crystal	space group	case	functional	remark	result	lab value
ordered Hf₀.₅Zr₀.₅O₂	Pc	oxygen vacancy (VO), chemically ordered alloy, most stable configuration at every charge state	hybrid DFT (HSE06)	its two charges lie on unlike sites or axes; not checked against measurements	(+1/0) donor level above the valence band 3.86 eV; pressure coefficient of the (+1/0) transition level relative to the valence band maximum -6 meV/GPa; d[EC − ε(+1/0)]/dP 17 meV/GPa	-
wurtzite GaN	P63mc	S on N's site	DD-RSH-CAM + a hydrogenic model with r²SCAN's band mass	this method missed its lab check	(+1/0) donor level above the valence band 3.61 eV; (+1/0) donor level below the conduction band 0.03 eV	GaN (P63mc): defect level below the conduction band = 48 meV (for S, donor, ion-implanted), defect level below the conduction band = 59 meV (for S, donor, S on N site, near sulfide-treated surface)
bixbyite Y₂O₃	-	defect pair of nitrogen replacing oxygen and an yttrium vacancy (NO–VY), lowest-energy structure taken separately for each charge	DD-r²SCAN	not checked against measurements	(+2/+1) double donor level above the valence band 2.66 eV; pressure coefficient of the (+2/+1) transition level relative to the valence band maximum -21 meV/GPa; d[EC − ε(+2/+1)]/dP 50 meV/GPa	-
Nb on W's site in free-standing monolayer WS2 (2H) under 2% biaxial tension	-	-	dielectric-dependent range-separated hybrid r²SCAN	a charge is only barely stable; such values missed their lab check	(+1/0) donor level above the valence band 0.05 eV; (+1/0) donor level below the conduction band 2.37 eV; ε(+1/0) vs. vacuum -6.27 eV	-